DFT results

At the DD-r²SCAN level, a vacant O site in monoclinic HfO2 (in its lowest form at each charge) (remark: the supercell may bias an open shell's anisotropy; not checked against measurements) shows a dΔE_f/dε for (001) in-plane biaxial strain (positive in tension), q = +1, εF = 0 at the VBM of 44 meV/% and a formation energy strain slope, uniaxial tension ∥ [100], q = +1, EF − E_VBM = 0 of 38 meV/%. At the a collision-limit estimate on r²SCAN-D4//PBE0-D3(BJ) with Lindemann falloff level, the gas-phase reaction AlBr2I → AlBrI + Br (remark: not checked against measurements) shows a log k upper limit (base 10, k in s⁻¹) at 300 °C and 100 Pa N2 of -22.1. According to r²SCAN, an In atom (bonded to 5 O; 2.90 Å from the defect) at an O vacancy holding one H (charge +1; as H on metal; the missing O was bonded to 3 In; nearest metals In at 1.9 Å, In at 2.0 Å, In at 2.9 Å, In at 3.6 Å and In at 3.7 Å) in amorphous In2O3 (a-In2O3) (remark: not checked against measurements; a learned potential made the glass; without the cell's charged background, about 0.2 eV higher per unit of positive charge; with the core hole its sign may differ) has a ΔEB(In 1s, initial state) with respect to the pristine-film In average of 0.33 eV and an initial-state In 1s core-level binding energy shift relative to the same atom in the defect-free structure of 0.51 eV. At the DD-PBE0 level, chlorine interstitial (Cl_i) in a-InGaZnO4 quenched at a rate of 270 K/ps (at a site where it rests at charge -1 as a chloride ion, with Cl bonded to Zn at 2.38 Å, Zn at 2.41 Å, In at 2.67 Å, Fermi level at the conduction band minimum, against ½Cl2) (remark: a learned potential made the glass; not checked against measurements; one site in one model; includes a lasting rearrangement of the glass) shows an E_form, charge state -1 of -1.34 eV. At the r²SCAN level, an O atom (bonded to 2 Ga and 1 Zn; 3.86 Å from the defect) at interstitial H (charge -1; as a hydroxyl; nearest metals Zn at 2.4 Å, Zn at 2.5 Å, In at 2.7 Å, Zn at 2.8 Å and Zn at 3.3 Å) in amorphous mixed oxide of indium, gallium and zinc in the atomic proportions 1:1:2 (remark: such values missed their lab check; a learned potential made the glass; metals trap two of the electrons, and in HSE06 such forms are almost never as stable as charge +1; includes a lasting rearrangement of the glass) shows a ¹⁷O quadrupole coupling C_Q (eQV_zz/h) of 5.50 MHz and an asymmetry parameter of the nuclear quadrupole interaction of 0.19. At the PBE0-D3(BJ)/SMD//B3LYP-D4 level, HBr-mediated In–N bond scission in the InN model cluster In(OH)2(H2O)-NH2 in water (3 further explicit waters, etchant at 1 mol/L, its parts already together, a path on which the metal first binds the new group) (remark: this method missed its lab check; includes the metal's uptake of water; the metal may hold too few waters) shows a reactant-complex free energy at 25 °C, referenced to the free reactants of -47.9 kJ/mol, a ΔG of TS1 for In-Br bond formation at 25 °C with respect to the separate reactants of -39.0 kJ/mol, a Gibbs free energy of the intermediate (bond intact, new non-water ligand on the metal) relative to the separated reactants at 25 °C of -68.2 kJ/mol, a Gibbs free energy change ΔG on going from the separated reactants to the second TS (In–N scission) at 25 °C of -23.2 kJ/mol and a free energy of the product complex with respect to the isolated reactants at 25 °C of -57.7 kJ/mol. According to LAK on r²SCAN geometries, an O atom (neighbours Ga at 1.85 Å (which has 5 O), Zn at 1.97 Å (4 O), Zn at 2.02 Å (4 O), In at 2.25 Å (4 O); 2.87 Å from the defect) at an O vacancy (charge 0; the missing O was bonded to 2 In and 1 Ga; nearest metals In at 1.5 Å, In at 1.6 Å, Ga at 2.9 Å, Ga at 3.1 Å and In at 3.4 Å) in amorphous In-Ga-Zn oxide (In:Ga:Zn = 3:1:2) (remark: such values missed their lab check; a learned potential made the glass; it may ionize in a larger cell; includes a lasting rearrangement of the glass) has a ¹⁷O quadrupole coupling C_Q (eQV_zz/h) of 3.02 MHz and an asymmetry parameter of the nuclear quadrupole interaction of 0.70. According to PBEsol on HSE06 geometries, an Au–C defect pair (Au_Si–C_i) in Si (charge -2, spin 1/2, about Cs symmetry, nucleus: Au with 5 Si at 2.42 to 2.52 Å, part of the defect, 3.48 Å from the atom with the most spin) (remark: transition-metal guests' couplings missed their lab check; another electronic state than HSE06's) has an isotropic part of the ¹⁹⁷Au hyperfine tensor of -6.90 MHz and a ¹⁹⁷Au hyperfine anisotropy parameter (A∥ − a_iso)/2 of 10.6 MHz.